Simulation summary

formula & system & theory & remark & infrared intensity (per cell, summed over both in-plane directions) [km/mol] \\
\hline
bare α-quartz SiO$_2$(0001), closed by siloxane bridges & band of the rock of CH3 bonded to N (mixed with the antisymmetric N-C stretch of CH3 bonded to N; the 4th highest in wavenumber of 4 such; one mode per cell) at the reacting site after the step SiMe3(NMe2) → SiMe3* + NMe2*, supercell cross-section 1.4 nm² & PBEsol & not checked against measurements; the product may have lower forms; rough, from few k-points & 2.7 \\